First-principles data

Q: What does r2SCAN meta-GGA give for a Zn atom (bonded to 4 O at 1.93 to 2.03 Å) in amorphous oxide with a metal composition of In:Ga:Zn = 2:1:1 (undefected host, quenched structure no. 1) (remark: such values missed their lab check; a learned potential made the glass)?
A: The ⁶⁷Zn quadrupolar coupling constant C_Q is -15.5 MHz and the quadrupolar asymmetry parameter η_Q is 0.30.

Task: estimate the r2SCAN meta-GGA result for a Zn atom (bonded to 4 O; 2.35 Å from the defect) at interstitial H (charge -1; as a hydroxyl; nearest metals Ga at 2.3 Å, Zn at 2.4 Å, Zn at 2.7 Å, Ga at 2.8 Å and In at 2.9 Å) in low-density non-crystalline InGaZnO4 (mass density 5.53 g/cm³) (remark: such values missed their lab check; a learned potential made the glass; metals trap two of the electrons, and in HSE06 such forms are almost never as stable as charge +1).
Answer: ⁶⁷Zn quadrupolar coupling constant C_Q -11.3 MHz and quadrupolar asymmetry parameter η_Q 0.80

Task: estimate the r2SCAN meta-GGA result for a Zn atom (bonded to 4 O; 2.04 Å from the defect) at an O vacancy (charge +2; the missing O was bonded to 4 Zn; nearest metals Zn at 1.9 Å, Zn at 2.0 Å, Zn at 2.1 Å, Zn at 2.5 Å and Zn at 2.9 Å) in amorphous ternary oxide containing indium and zinc in a mole ratio of 1 to 5 (remark: such values missed their lab check; a learned potential made the glass).
Answer: ⁶⁷Zn quadrupolar coupling constant C_Q 49.4 MHz and quadrupolar asymmetry parameter η_Q 0.50

Task: estimate the r2SCAN meta-GGA result for a Zn atom (bonded to 4 O; 2.38 Å from the defect) at interstitial H (charge +1; as a hydroxyl; nearest metals Ga at 2.4 Å, Zn at 2.4 Å, Ga at 2.6 Å, In at 2.9 Å and Ga at 3.1 Å) in amorphous oxide with a metal composition of In:Ga:Zn = 1:3:6 (remark: such values missed their lab check; a learned potential made the glass).
Answer: ⁶⁷Zn quadrupolar coupling constant C_Q -22.3 MHz and quadrupolar asymmetry parameter η_Q 0.44

Q: What does LAK on r²SCAN geometries give for a Zn atom (neighbours O at 1.87, 1.87 and 2.04 Å; nearest metal Ga at 3.18 Å; 2.24 Å from the defect) at an O vacancy (charge +2; the missing O was bonded to 1 Ga and 3 Zn; nearest metals Zn at 2.2 Å, Zn at 2.4 Å, Ga at 2.7 Å, Zn at 2.9 Å and In at 3.5 Å) in amorphous In-Ga-Zn oxide (In:Ga:Zn = 1:2:1) (remark: such values missed their lab check; a learned potential made the glass)?
A: The ⁶⁷Zn quadrupolar coupling constant C_Q is 46.9 MHz and the quadrupolar asymmetry parameter η_Q is 0.76.

Q: What does LAK on r²SCAN geometries give for a Zn atom (bonded to 4 O at 1.96 to 2.00 Å) in amorphous ternary oxide containing gallium and zinc in a mole ratio of 1 to 5 (undefected host, quenched structure no. 1) (remark: such values missed their lab check; a learned potential made the glass)?
A: The ⁶⁷Zn quadrupolar coupling constant C_Q is 16.0 MHz.

Q: What does LAK on r²SCAN geometries give for a Zn atom (bonded to 4 O; 3.53 Å from the defect) at an O vacancy (charge 0; the missing O was bonded to 2 Ga and 1 Zn; nearest metals Ga at 1.4 Å, Zn at 1.8 Å, Ga at 2.1 Å, Ga at 3.3 Å and Zn at 3.3 Å) in amorphous ternary oxide containing gallium and zinc in a mole ratio of 1 to 1 (remark: such values missed their lab check; a learned potential made the glass)?
A: The ⁶⁷Zn quadrupolar coupling constant C_Q is -24.2 MHz.

Task: estimate the LAK on r²SCAN geometries result for a Zn atom (bonded to 4 O; 3.34 Å from the defect) at an O vacancy holding one H (charge +1; as H on metal; the missing O was bonded to 3 Ga; nearest metals Ga at 2.0 Å, Ga at 2.4 Å, Ga at 2.5 Å, Ga at 3.1 Å and Zn at 3.5 Å) in amorphous ternary oxide containing gallium and zinc in a mole ratio of 5 to 1 (remark: such values missed their lab check; a learned potential made the glass).
Answer: ⁶⁷Zn quadrupolar coupling constant C_Q 39.1 MHz

Q: What does HSE06 on r²SCAN geometries give for a Zn atom (bonded to 4 O; 3.02 Å from the defect) at an O vacancy holding two H (charge 0; as two H on metals; the missing O was bonded to 1 In and 3 Zn; nearest metals Zn at 1.9 Å, Zn at 2.1 Å, Zn at 2.2 Å, In at 2.3 Å and Zn at 3.0 Å) in amorphous In-Zn oxide (In:Zn = 1:3) (remark: such values missed their lab check; a learned potential made the glass)?
A: The ⁶⁷Zn quadrupolar coupling constant C_Q is 9.7 MHz.

Q: What does LAK on r²SCAN geometries give for a Zn atom (bonded to 4 O at 1.93 to 2.01 Å) (the lower in coupling of 2 such) in amorphous oxide with a metal composition of In:Ga:Zn = 5:1:6 (undefected host, quenched structure no. 1) (remark: such values missed their lab check; a learned potential made the glass)?
A: The ⁶⁷Zn quadrupolar coupling constant C_Q is -11.2 MHz.

Task: estimate the HSE06 on r²SCAN geometries result for a Zn atom (bonded to 3 O at 1.86 to 1.89 Å) in amorphous oxide with a metal composition of In:Ga:Zn = 2:1:2 (undefected host, quenched structure no. 1) (remark: such values missed their lab check; a learned potential made the glass).
Answer: ⁶⁷Zn quadrupolar coupling constant C_Q 56.6 MHz

Q: What does LAK on r²SCAN geometries give for a Zn atom (bonded to 5 O; to 4 O without the defect; 3.94 Å from the defect) at an O vacancy holding two H (charge +2; as one H on metal and a hydroxyl; the missing O was bonded to 1 In and 2 Ga; nearest metals Ga at 1.6 Å, Ga at 2.0 Å, In at 2.6 Å, Ga at 3.2 Å and Ga at 3.3 Å) in amorphous oxide with a metal composition of In:Ga:Zn = 1:4:1 (remark: such values missed their lab check; a learned potential made the glass)?
A: The ⁶⁷Zn quadrupolar coupling constant C_Q is -22.0 MHz.

Task: estimate the LAK on r²SCAN geometries result for a Zn atom (bonded to 4 O; to 5 O without the defect; 3.04 Å from the defect) at interstitial H (charge +1; as a hydroxyl; nearest metals Zn at 2.4 Å, Zn at 2.5 Å, In at 2.6 Å, Zn at 2.7 Å and Zn at 3.0 Å) in amorphous In-Ga-Zn oxide (In:Ga:Zn = 1:3:2) (remark: such values missed their lab check; a learned potential made the glass).
Answer: ⁶⁷Zn quadrupolar coupling constant C_Q -29.1 MHz

Q: What does r2SCAN meta-GGA give for a Zn atom (bonded to 4 O; 2.50 Å from the defect) at an O vacancy holding one H (charge +1; as H on metal; the missing O was bonded to 2 Ga and 1 Zn; nearest metals Ga at 1.8 Å, Zn at 1.9 Å, Zn at 2.5 Å, Ga at 3.2 Å and Zn at 3.6 Å) in amorphous Ga-Zn oxide (Ga:Zn = 1:2) (remark: such values missed their lab check; a learned potential made the glass; includes a lasting rearrangement of the glass)?
A: The ⁶⁷Zn quadrupolar coupling constant C_Q is 20.9 MHz and the quadrupolar asymmetry parameter η_Q is 0.27.

Q: What does HSE06 on r²SCAN geometries give for a Zn atom (bonded to 4 O at 1.95 to 2.27 Å) in amorphous ternary oxide containing indium and zinc in a mole ratio of 1 to 1 (undefected host, quenched structure no. 4) (remark: such values missed their lab check; a learned potential made the glass)?
A: The ⁶⁷Zn quadrupolar coupling constant C_Q is 27.6 MHz.

Q: What does r2SCAN meta-GGA give for a Zn atom (bonded to 3 O; 3.95 Å from the defect) at an O vacancy (charge +2; the missing O was bonded to 2 Ga and 1 Zn; nearest metals Ga at 1.7 Å, Zn at 1.9 Å, Ga at 1.9 Å, Zn at 3.3 Å and In at 3.3 Å) in amorphous oxide with a metal composition of In:Ga:Zn = 1:1:2 (remark: such values missed their lab check; a learned potential made the glass; the structure isn't a minimum in HSE06; includes a lasting rearrangement of the glass)?
A: The ⁶⁷Zn quadrupolar coupling constant C_Q is 47.1 MHz and the quadrupolar asymmetry parameter η_Q is 0.18.

Task: estimate the HSE06 on r²SCAN geometries result for a Zn atom (bonded to 4 O; 3.71 Å from the defect) at interstitial H (charge -1; as H on metal; nearest metals Zn at 1.6 Å, Ga at 2.6 Å, Ga at 2.7 Å, Ga at 3.1 Å and Ga at 3.1 Å) in amorphous oxide with a metal composition of In:Ga:Zn = 2:3:1 (remark: such values missed their lab check; a learned potential made the glass; usually not the lowest form at this charge).
Answer: ⁶⁷Zn quadrupolar coupling constant C_Q 23.7 MHz

Q: What does r2SCAN meta-GGA give for a Zn atom (bonded to 4 O; 2.20 Å from the defect) at an O vacancy holding two H (charge +2; as one H on metal and a hydroxyl; the missing O was bonded to 2 In, 1 Ga and 1 Zn; nearest metals In at 2.1 Å, Zn at 2.2 Å, In at 2.2 Å, Ga at 2.4 Å and Ga at 3.7 Å) in amorphous oxide with a metal composition of In:Ga:Zn = 10:1:1 (remark: such values missed their lab check; a learned potential made the glass)?
A: The ⁶⁷Zn quadrupolar coupling constant C_Q is 32.3 MHz and the quadrupolar asymmetry parameter η_Q is 0.26.

Task: estimate the LAK on r²SCAN geometries result for a Zn atom (bonded to 4 O; to 5 O without the defect; 2.64 Å from the defect) at interstitial H (charge -1; as H on metal; nearest metals In at 1.8 Å, In at 2.1 Å, Zn at 2.6 Å, Ga at 3.1 Å and In at 3.2 Å) in amorphous In-Ga-Zn oxide (In:Ga:Zn = 3:1:2) (remark: such values missed their lab check; a learned potential made the glass; usually not the lowest form at this charge).
Answer: ⁶⁷Zn quadrupolar coupling constant C_Q -28.1 MHz

Q: What does LAK on r²SCAN geometries give for a Zn atom (bonded to 5 O; 3.94 Å from the defect) at interstitial H (charge -1; as a hydroxyl; nearest metals Zn at 2.2 Å, Zn at 2.4 Å, Zn at 2.4 Å, Ga at 2.6 Å and In at 2.9 Å) in amorphous oxide with a metal composition of In:Ga:Zn = 1:1:4 (remark: such values missed their lab check; a learned potential made the glass; it may ionize in a larger cell; metals trap two of the electrons, and in HSE06 such forms are almost never as stable as charge +1)?
A: The ⁶⁷Zn quadrupolar coupling constant C_Q is -26.7 MHz.